Simulation summary

compound & space group & theory & result \\
\hline
La$_{4}$BiSe$_{3}$ & I4/mmm & r²SCAN+rVV10 & unscreened Drude plasma frequency ħω_p 4.30 eV; minimum unscreened plasma energy over polarizations 3.91 eV; ħω of the lowest plasmon 1.59 eV; spectral width of the transmission window above the plasmon 0.00 eV; percentage of solar radiation absorbed by an opaque slab 56 %; T$_{vis}$ of a 10 nm film 63 % \\
ScPtIn$_{4}$ & Cmcm & r2SCAN & unscreened Drude plasma frequency ħω_p 3.93 eV; minimum unscreened plasma energy over polarizations 2.92 eV; ħω of the lowest plasmon 12.19 eV; plasmonic FOM (−Re ε/Im ε) at 633 nm 0.08; percentage of solar radiation absorbed by an opaque slab 36 %; T$_{vis}$ of a 10 nm film 14 % \\
PdAu2Al2 & Cmc21 & r2SCAN & unscreened Drude plasma frequency ħω_p 5.84 eV; minimum unscreened plasma energy over polarizations 4.50 eV; ħω of the lowest plasmon 15.37 eV; plasmonic FOM (−Re ε/Im ε) at 633 nm 0.25; percentage of solar radiation absorbed by an opaque slab 34 %; T$_{vis}$ of a 10 nm film 25 % \\
MgAuGe & F$\bar{4}$3m & r2SCAN & unscreened Drude plasma frequency ħω_p 6.53 eV; ħω of the lowest plasmon 2.29 eV; spectral width of the transmission window above the plasmon 0.00 eV; plasmonic FOM (−Re ε/Im ε) at 633 nm 1.2; percentage of solar radiation absorbed by an opaque slab 38 %; T$_{vis}$ of a 10 nm film 64 % \\
NiRh$_{2}$Pt & P4/mmm & r2SCAN & unscreened Drude plasma frequency ħω_p 7.30 eV; minimum unscreened plasma energy over polarizations 7.18 eV; ħω of the lowest plasmon 22.64 eV; plasmonic FOM (−Re ε/Im ε) at 633 nm 0.94; percentage of solar radiation absorbed by an opaque slab 21 %; T$_{vis}$ of a 10 nm film 14 % \\
Mg6Cu16Si7 & Fm-3m & r2SCAN & unscreened Drude plasma frequency ħω_p 4.54 eV; ħω of the lowest plasmon 17.45 eV; percentage of solar radiation absorbed by an opaque slab 37 %; T$_{vis}$ of a 10 nm film 19 %; average interband ε₂ between 800 and 2500 nm 39 \\
PdGe$_{2}$ & Cmce & r2SCAN & unscreened Drude plasma frequency ħω_p 5.07 eV; minimum unscreened plasma energy over polarizations 3.42 eV; ħω of the lowest plasmon 17.40 eV; percentage of solar radiation absorbed by an opaque slab 37 %; T$_{vis}$ of a 10 nm film 15 %; spectral width of the hyperbolic regime 0.00 eV \\
Sr$_{3}$Pt$_{2}$Bi$_{3}$ & Cmcm & r²SCAN+rVV10 & unscreened Drude plasma frequency ħω_p 2.49 eV; minimum unscreened plasma energy over polarizations 2.11 eV; ħω of the lowest plasmon 12.14 eV; percentage of solar radiation absorbed by an opaque slab 56 %; T$_{vis}$ of a 10 nm film 34 %; spectral width of the hyperbolic regime 0.00 eV \\
Nb$_{2}$MoSe$_{6}$ & C2/m & r²SCAN+rVV10 & unscreened Drude plasma frequency ħω_p 1.68 eV; minimum unscreened plasma energy over polarizations 0.97 eV; ħω of the lowest plasmon 20.90 eV; percentage of solar radiation absorbed by an opaque slab 62 %; T$_{vis}$ of a 10 nm film 35 %; spectral width of the hyperbolic regime 0.00 eV \\
CaNb$_{2}$Ga$_{4}$ & I4/mmm & r2SCAN & unscreened Drude plasma frequency ħω_p 4.10 eV; minimum unscreened plasma energy over polarizations 3.73 eV; ħω of the lowest plasmon 16.04 eV; percentage of solar radiation absorbed by an opaque slab 47 %; T$_{vis}$ of a 10 nm film 27 %; spectral width of the hyperbolic regime 0.00 eV \\
Y2MnAg & P4/mmm & r2SCAN & unscreened Drude plasma frequency ħω_p 4.33 eV; minimum unscreened plasma energy over polarizations 4.27 eV; ħω of the lowest plasmon 11.70 eV; plasmonic FOM (−Re ε/Im ε) at 633 nm 0.65; percentage of solar radiation absorbed by an opaque slab 42 %; T$_{vis}$ of a 10 nm film 48 % \\
Ca2LaGa3 & Cmmm & r2SCAN & unscreened Drude plasma frequency ħω_p 3.90 eV; minimum unscreened plasma energy over polarizations 3.75 eV; ħω of the lowest plasmon 11.24 eV; plasmonic FOM (−Re ε/Im ε) at 633 nm 0.27; percentage of solar radiation absorbed by an opaque slab 37 %; T$_{vis}$ of a 10 nm film 23 % \\
MnNiCu2 & I-4m2 & r2SCAN & unscreened Drude plasma frequency ħω_p 6.33 eV; minimum unscreened plasma energy over polarizations 6.01 eV; ħω of the lowest plasmon 11.24 eV; plasmonic FOM (−Re ε/Im ε) at 633 nm 0.15; percentage of solar radiation absorbed by an opaque slab 38 %; T$_{vis}$ of a 10 nm film 24 % \\
Ca$_{6}$Ag$_{16}$N & Im$\bar{3}$m & r2SCAN & unscreened Drude plasma frequency ħω_p 3.29 eV; ħω of the lowest plasmon 8.26 eV; plasmonic FOM (−Re ε/Im ε) at 633 nm 1.5; percentage of solar radiation absorbed by an opaque slab 27 %; T$_{vis}$ of a 10 nm film 43 %; average interband ε₂ between 800 and 2500 nm 40 \\
CaAu$_{3}$In$_{3}$ & Pmmn & r2SCAN & unscreened Drude plasma frequency ħω_p 4.98 eV; minimum unscreened plasma energy over polarizations 4.50 eV; ħω of the lowest plasmon 10.22 eV; plasmonic FOM (−Re ε/Im ε) at 633 nm 0.95; percentage of solar radiation absorbed by an opaque slab 29 %; T$_{vis}$ of a 10 nm film 28 % \\
Ge$_{2}$AsTe$_{4}$ & C2/m & r²SCAN+rVV10 & unscreened Drude plasma frequency ħω_p 3.37 eV; minimum unscreened plasma energy over polarizations 2.96 eV; ħω of the lowest plasmon 17.05 eV; percentage of solar radiation absorbed by an opaque slab 41 %; T$_{vis}$ of a 10 nm film 13 %; spectral width of the hyperbolic regime 0.00 eV \\
CaFe$_{6}$Ge$_{6}$ & P6/mmm & r2SCAN & unscreened Drude plasma frequency ħω_p 1.84 eV; minimum unscreened plasma energy over polarizations 1.73 eV; ħω of the lowest plasmon 17.96 eV; percentage of solar radiation absorbed by an opaque slab 46 %; T$_{vis}$ of a 10 nm film 22 %; spectral width of the hyperbolic regime 0.00 eV \\
Y$_{3}$Pd$_{3}$Cu$_{2}$ & Cmcm & r2SCAN & unscreened Drude plasma frequency ħω_p 3.15 eV; minimum unscreened plasma energy over polarizations 2.57 eV; ħω of the lowest plasmon 10.06 eV; plasmonic FOM (−Re ε/Im ε) at 633 nm 0.29; percentage of solar radiation absorbed by an opaque slab 41 %; T$_{vis}$ of a 10 nm film 33 % \\
LaMgIn$_{2}$ & Fm$\bar{3}$m & r2SCAN & unscreened Drude plasma frequency ħω_p 5.67 eV; ħω of the lowest plasmon 11.49 eV; plasmonic FOM (−Re ε/Im ε) at 633 nm 0.60; percentage of solar radiation absorbed by an opaque slab 31 %; T$_{vis}$ of a 10 nm film 26 %; average interband ε₂ between 800 and 2500 nm 36 \\
MgNiRh$_{4}$Al$_{2}$ & P4/mmm & r2SCAN & unscreened Drude plasma frequency ħω_p 4.24 eV; minimum unscreened plasma energy over polarizations 4.04 eV; ħω of the lowest plasmon 18.91 eV; plasmonic FOM (−Re ε/Im ε) at 633 nm 0.13; percentage of solar radiation absorbed by an opaque slab 40 %; T$_{vis}$ of a 10 nm film 20 % \\
HfCrC & P$\bar{6}$2m & r2SCAN & unscreened Drude plasma frequency ħω_p 2.32 eV; minimum unscreened plasma energy over polarizations 1.66 eV; ħω of the lowest plasmon 21.84 eV; percentage of solar radiation absorbed by an opaque slab 48 %; T$_{vis}$ of a 10 nm film 18 %; spectral width of the hyperbolic regime 0.00 eV \\
Sr3Zn4 & Cmcm & r2SCAN & unscreened Drude plasma frequency ħω_p 2.98 eV; minimum unscreened plasma energy over polarizations 1.60 eV; ħω of the lowest plasmon 10.17 eV; plasmonic FOM (−Re ε/Im ε) at 633 nm 0.71; percentage of solar radiation absorbed by an opaque slab 35 %; T$_{vis}$ of a 10 nm film 36 % \\
Mo2Ni5Pt2 & C2/m & r2SCAN & unscreened Drude plasma frequency ħω_p 2.91 eV; minimum unscreened plasma energy over polarizations 2.29 eV; ħω of the lowest plasmon 21.59 eV; plasmonic FOM (−Re ε/Im ε) at 633 nm 0.10; percentage of solar radiation absorbed by an opaque slab 32 %; T$_{vis}$ of a 10 nm film 9 % \\
Co$_{3}$Ge$_{7}$ & Im$\bar{3}$m & r2SCAN & unscreened Drude plasma frequency ħω_p 1.71 eV; ħω of the lowest plasmon 19.18 eV; percentage of solar radiation absorbed by an opaque slab 43 %; T$_{vis}$ of a 10 nm film 12 %; average interband ε₂ between 800 and 2500 nm 34 \\